Simulation summary

crystal; case; theory; remark; result
gas-phase dissociation iPrNH2 → (CH3)2CNH2 + H; parent molecule: isopropylamine; ωB97M-V//ωB97X-D3(BJ); not checked against measurements; bond strength (BDE, 0 K) 3.80 eV
pristine (0001) facet of Ru; ordered monolayer of the thiol C11H24OS (R-SH → RS* + ½ H2, R = 11-hydroxyundecyl), Γ = 5.29 molecules nm⁻², 1/cell; optB88-vdW on rev-vdW-DF2 geometries; "this kind of calculation missed its lab check; such changes were mostly too negative; noisy by about 0.05 eV"; work function change upon coating -1.56 eV